Simulation summary

Ba2HgBiSb in P21/m; PET-OMAD-S (machine-learned potential); elastic Debye temperature θ_D: 129.1 K
Al2RhTi in P4/mmm; DFT-r2SCAN; elastic Debye temperature θ_D: 516.3 K